DFT results

SiP₂O₆F₂ (P3̄), -0.75% (0001) biaxial strain; HSE06+D3; electron band mass 0.54 m_e
Ba₂HfBiO₆ (P1̄), (010)-plane biaxial strain: -2.4%, cell clamped out of plane; r2SCAN; nearest-neighbor distance averaged over all atoms 2.190 Å; shortest O–X distance (X in the first shell) 2.043 Å; maximum first-shell O–neighbour separation r_max 2.198 Å
TeSe (P63/mmc); RPA@r2SCAN (remark: doubtful: it includes the strain energy of another functional's geometry); ΔH_f 0.28 eV atom⁻¹
SrRh₄P₃ (P4/mmm); PET-OMat-S (machine-learned potential); atomic volume 16.9 Å³ per atom